DFT results

* Bi1 Pd2 Pt1 (Pmma, #51): r²SCAN+rVV10 bulk modulus 159 GPa
* Bi3 S3 Se1 (P21/m, #11): r²SCAN+rVV10 bulk modulus 44 GPa
* Ba1 Mg17 Y1 (R3m, #160): LDA bulk modulus 38 GPa
* Tl2HfSe3 (P21/m): r²SCAN+rVV10 bulk modulus 35 GPa